DFT results

1. rhombohedral Zn<sub>2</sub>MgS<sub>3</sub> (11-20) surface (R3m, #160), film thickness 5.8 Å: HSEsol ionization energy 6.93 eV
2. caesium hexachlorogermanate, (111)-oriented slab, thickness ~11 Å, Ag replacing the outermost Cs atoms: HSE06 ionization energy 8.14 eV
3. trigonal Al<sub>3</sub>P<sub>2</sub>As (11-20) surface (P3m1, #156), film thickness 7.8 Å: HSE06 ionization energy 6.09 eV
4. LiBeBO3 (P-1), (010) surface, 7.9 Å film: HSE06@PBE ionization energy 7.47 eV